[r²SCAN] interstitial H in amorphous In-Ga-Zn oxide (In:Ga:Zn = 10:1:1), 177-atom sample no. 2, Fermi level at the conduction band minimum, against ½H2 (remark: a learned potential made the glass; the activation energy is too high, to judge by measurements): lowest formation energy plus long-range migration barrier (charge +1) = -0.49 eV